DFT results

According to DFT-PBEsol, Ca₃STe₂(10-10) (space group No. 194) (film 7.3 angstroms in thickness) (remark: doubtful: the cells may differ in a second way, such as a distortion that only some of them made, so their differences needn't come from the stated change) has an E_vac − E_VBM of 3.93 eV.
According to DFT-r2SCAN, Ga₄NP₂Sb(11-20) (space group No. 156) (film 9.5 angstroms in thickness) has an E_vac − E_VBM of 4.81 eV.
According to DFT (LDA), ordered Hg₀.₂₅Zn₀.₇₅S₀.₂₅Se₀.₇₅(010) (space group No. 8) (film 6.0 angstroms in thickness) has an E_vac − E_VBM of 5.90 eV.
According to HISS, the (100) surface of Ba2UCuO6 (space group I4/m) (5.7 Å film) has an E_vac − E_VBM of 6.02 eV.
At the DFT-r2SCAN level, ordered MgSe₀.₅Te₀.₅(11-20) (space group No. 166) (film 10.0 angstroms in thickness) shows an E_vac − E_VBM of 4.90 eV.
At the HISS level, the (11-20) surface of Ba2Ag2AsSb (space group P-6m2) (4.7 Å film) shows an E_vac − E_VBM of 3.94 eV.
At the DFT (LDA) level, the (100) surface of La5PAs4 (space group Immm) (4.3 Å film) shows an E_vac − E_VBM of 3.59 eV.
According to TASK, a (11-20) film of BeS₂Zn (parent-cubic {110} orientation, thickness of about 7 Å, with replacement of the outermost sulfur by selenium) has an E_vac − E_VBM of 6.53 eV.
At the r²SCAN+D3(BJ)+SOC level, a sheet of CaCdI₄ (space group No. 12) (2L) shows an E_vac − E_VBM of 6.57 eV.
According to r²SCAN+rVV10, the (001) surface of KHgS (space group C2/m) (14.2 Å film) has an E_vac − E_VBM of 3.23 eV.
At the DFT-PBEsol level, CdMgO₆Zn₄(100) (space group No. 12) (film 19.5 angstroms in thickness) shows an E_vac − E_VBM of 5.50 eV.
At the DFT-PBEsol level, ordered KTe₀.₅Se₁.₅(001) (space group No. 14) (film 12.5 angstroms in thickness) shows an E_vac − E_VBM of 5.30 eV.
At the TM level, CdPb₄S₅(001) (space group No. 87) (film 5.9 angstroms in thickness) shows an E_vac − E_VBM of 4.69 eV.
According to r²SCAN+SOC, the (11-20) surface of W2TiSiC4 (space group P3m1) (8.0 Å film) has an E_vac − E_VBM of 4.48 eV.
At the DFT-HSE06 level, the (11-20) surface of WTiSiC3 (space group P3m1) (4.7 Å film) shows an E_vac − E_VBM of 4.52 eV.
According to DFT-HSE06, AsCrTe(001) (space group No. 198) (film 9.4 angstroms in thickness) has an E_vac − E_VBM of 5.30 eV.